First-principles data

At the GFN1-xTB (tight binding) level, Cu21Si2Ge (Immm) (remark: doubtful: it includes the strain energy of another functional's geometry) shows a mixing energy relative to Cu7Si and Cu7Ge in the Fm-3m structure of -9.735 meV per atom.